Computed values

triclinic HfS8Ti2Zr (space group P-1, No. 2) by r2SCAN+rVV10+SOC (remark: doubtful: it includes the strain energy of another functional's geometry) => mixing energy relative to ZrTiS4 and HfTiS4 in the C2/m structure 0.182 meV per atom